Simulation summary

| Compound | Case | Theory | Remark | ΔE_seg,FS from substitutional bulk Ir, minimum-energy site on either fracture surface, negative if bound [eV] |
|---|---|---|---|---|
| thorium impurity at the CSL Σ3 (111)[1-10] symmetric tilt boundary in face-centred cubic iridium | 0.77 nm² per solute atom | r²SCAN | not checked against measurements | -4.38 |